crystal; space group; system; theory; remark; result
Ru; P63/mmc; ordered alloy with Cu on 1 of 16 Ru sites, neutral Ru15Cu cell of symmetry P-6m2; RPBE; -; "mean lattice constant a (of the host's cell) 2.731 Å; mean lattice constant c (of the host's cell) 4.307 Å"
molybdenum; Im3̄m; ordered alloy with Fe substituting for 1 of 16 Mo atoms, Mo₁₅Fe cell in Pm-3m, no net charge; RPBE; -; mean lattice constant a (of the host's cell) 3.162 Å
aluminium nitride; P6₃mc; ordered alloy with Si substituting for 1 of 8 N atoms, WZ structure, P3m1 Al₈N₇Si cell, charge state q = 0; RPBE; may be of another magnetic state; "mean lattice constant a (of the host's cell) 3.245 Å; mean lattice constant c (of the host's cell) 5.273 Å"
Ge; Fd-3m; ordered alloy with In on 1 of 16 Ge sites, neutral Ge15In cell of symmetry F-43m; DFT-PBEsol; -; mean lattice constant a (of the host's cell) 5.733 Å
wolfram; Im3̄m; ordered alloy with Ge substituting for 1 of 16 W atoms, W₁₅Ge cell in Pm-3m, no net charge; DFT-r2SCAN; -; mean lattice constant a (of the host's cell) 3.159 Å